crystal & space group & case & functional & isotropic ¹³C hyperfine coupling constant [MHz] & axial component b of the carbon-13 hyperfine tensor (A∥ = a + 2b) [MHz] & net spin within the atom's Voronoi cell [electrons] \\
\hline
3C-SiC & F-43m & C on Si's site next to O on C's site, 3C polytype, charge +1, spin 1/2, about C3v symmetry, nucleus: C with 3 C at 1.56 Å, part of the defect and with the most spin & DD-PBE0 on HSE06 geometries & 62.6 & 41.0 & 0.386 \\